Computed values

Within r²SCAN, orthorhombic Hf₂MnPt₄V (Cmmm) is found to have a formation energy from the elements of -0.89 eV/atom. YCuIn (C2/m) was studied in vdW-DF2, where its formation energy from the elements equals -0.32 eV/atom. Within rev-vdW-DF2, MgCd$_{2}$F$_{6}$ (P-31m, trigonal) is found to have a formation energy from the elements of -2.61 eV/atom. Within r²SCAN, Pb$_{2}$Hg$_{2}$Zn$_{3}$Te$_{7}$ (R3m, rhombohedral) is found to have a formation energy from the elements of -0.33 eV/atom. Mg$_{2}$Zn$_{4}$SSe$_{2}$Te$_{3}$ (Pm, monoclinic) was studied in r²SCAN, where its formation energy from the elements equals -0.87 eV/atom. Within MS2, NiCo$_{2}$Sn$_{2}$ (P-6m2, hexagonal) (remark: not the ground state; doubtful: it includes the strain energy of another functional's geometry) is found to have a formation energy from the elements of -0.17 eV/atom. Hf2NbV5S12 (P1) was studied in MACE-MPA-0 (machine-learned potential), where its formation energy from the elements equals -0.92 eV/atom. Within WC, ZnZr$_{3}$Ti$_{2}$ (P4/mmm, tetragonal) is found to have a formation energy from the elements of -0.05 eV/atom. Within HSE06, SrIn$_{2}$P$_{2}$ (R-3m, rhombohedral) is found to have a formation energy from the elements of -0.71 eV/atom. Within r²SCAN, LaCdZnAl2 (I-4m2) is found to have a formation energy from the elements of -0.41 eV/atom. Within GGA-PBEsol, Ga$_{4}$N$_{2}$AsSb (Pmm2, orthorhombic) is found to have a formation energy from the elements of -0.03 eV/atom. Within PET-OMat-S (machine-learned potential), Rb3Ag3Sb2 (R-3m) is found to have a formation energy from the elements of -0.33 eV/atom. Within LDA, In$_{5}$Sb$_{3}$Se$_{3}$ (Pmm2, orthorhombic) is found to have a formation energy from the elements of -0.23 eV/atom. Within SevenNet-0 (machine-learned potential), CdB2TiO6 (R-3) is found to have a formation energy from the elements of -2.40 eV/atom. Ag$_{2}$SnSb (R3m, rhombohedral) was studied in r2SCAN+SOC (remark: doubtful: it includes the strain energy of another functional's geometry), where its formation energy from the elements equals 0.14 eV/atom. Within MACE-MPA-0 (machine-learned potential), W2IrCo (I4/mmm) is found to have a formation energy from the elements of -0.11 eV/atom. Se$_{2}$O (C2, monoclinic) was studied in r2SCAN+D3(BJ) (remark: doubtful: it relaxed to a cell whose proportions differ from the given one's by over 8%), where its formation energy from the elements equals -0.12 eV/atom. Ta$_{2}$NbC$_{2}$Si (I4mm, tetragonal) was studied in GGA-PBEsol, where its formation energy from the elements equals -0.35 eV/atom. Ti3MoC2As2 (P3m1) was studied in PBEsol+SOC (remark: doubtful: it includes the strain energy of another functional's geometry), where its formation energy from the elements equals -0.84 eV/atom. Within HSE06, LaY$_{2}$Sn (P4mm, tetragonal) (remark: doubtful: it includes the strain energy of another functional's geometry) is found to have a formation energy from the elements of -0.43 eV/atom. Within HSE06, MgTiAuCu (F-43m, cubic) (remark: doubtful: it includes the strain energy of another functional's geometry) is found to have a formation energy from the elements of -0.28 eV/atom. Within LDA, Ti$_{2}$PtCuIn$_{2}$ (P-6m2, hexagonal) is found to have a formation energy from the elements of -0.37 eV/atom. ZrNiCuAl (F-43m) was studied in GGA-PBEsol, where its formation energy from the elements equals -0.52 eV/atom. In$_{3}$Ga$_{2}$Al$_{2}$Sb$_{7}$ (I-4m2, tetragonal) was studied in PET-OMAD-S (machine-learned potential), where its formation energy from the elements equals -0.09 eV/atom. Ta4Nb3V (P4/mmm) was studied in r2SCAN+rVV10 (remark: doubtful: it includes the strain energy of another functional's geometry), where its formation energy from the elements equals 0.02 eV/atom. Within HSE06, CaLiAuAl (Cmc2$_{1}$, orthorhombic) (remark: doubtful: it includes the strain energy of another functional's geometry) is found to have a formation energy from the elements of -0.52 eV/atom. CuAsSe (P-3m1, trigonal) was studied in HSE06, where its formation energy from the elements equals -0.12 eV/atom. Within LDA, Ga$_{5}$P$_{3}$Se$_{3}$ (Pmm2, orthorhombic) is found to have a formation energy from the elements of -0.46 eV/atom. Within LDA, CaPt$_{3}$Ga$_{4}$ (P4/mmm, tetragonal) is found to have a formation energy from the elements of -0.73 eV/atom. TaHfVN3 (P-6) was studied in r2SCAN+SOC, where its formation energy from the elements equals -1.27 eV/atom. In3BSbAs3 (R3m) was studied in GGA-PBEsol, where its formation energy from the elements equals 0.05 eV/atom. CsKBaMnBr6 (P3m1) was studied in LDA (remark: doubtful: it includes the strain energy of another functional's geometry), where its formation energy from the elements equals -1.71 eV/atom.